1. Si vacancy near the SiO2/4H-SiC(1-100) interface, on the 4H-SiC side, 5.5 Å from interface 1, site with 4 C nearest neighbors: HSE06 hybrid DFT (remark: one site in one model; the defect moves or rebonds away from this site; this method missed its lab check; includes rebonding) optical charge-transition level from charge 0 to -1, relative to the 4H-SiC VBM 3.13 eV, relaxation energy after the vertical transition from charge 0 to -1 0.86 eV, optical charge-transition level from charge -1 to 0, relative to the 4H-SiC VBM 1.08 eV, relaxation energy after the vertical transition from charge -1 to 0 1.19 eV, mass-weighted atomic displacement on charge capture or emission, ΔQ (0/-1) 9.6 amu^½ Å